4H-carborundum, complex of an interstitial hydrogen atom and beryllium substituting for silicon (H_i–Be_Si), 4H polytype, charge 0, spin 1/2, on the quasi-cubic site of Si, about C1 symmetry, nucleus: C with 4 Si at 1.89 to 1.92 Å, 3.03 Å from the atom with the most spin by r2SCAN on HSE06 geometries (remark: in a test radical the isotropic part was over 25% off the all-electron value) -> isotropic ¹³C hyperfine coupling a 10.9 MHz, axial ¹³C hyperfine coupling b (A∥ = a + 2b) 7.21 MHz
C (space group Fd-3m), O on C's site next to O on C's site, charge +1, spin 1/2, about Cs symmetry, nucleus: C with 4 C at 1.53 to 1.55 Å, 2.34 Å from the atom with the most spin by r2SCAN on HSE06 geometries (remark: in a test radical the isotropic part was over 25% off the all-electron value) -> isotropic ¹³C hyperfine coupling a 32.8 MHz, axial ¹³C hyperfine coupling b (A∥ = a + 2b) 3.36 MHz